formula  system  functional  remark  energy of reaction for passivation, with the atomic chemical potential fixed by F2 molecules and E_F at the centre of the InAs band gap (negative if energy is released) [eV]  passivation energy ΔE_pass with HF as precursor and 1/2 H2 as by-product (negative = exothermic), E_F at midgap of InAs [eV]
O vacancy with added F near the interface of Al2O3 on InAs(001) terminated by In  0.4 Å into the amorphous Al2O3 from interface 1, the upper cation-terminated (001) face of InAs against Al2O3  hybrid DFT (HSE06)  one site in one model; includes a wider rearrangement of the stack; a lower structure may be missing; not checked against measurements  -4.68  -1.78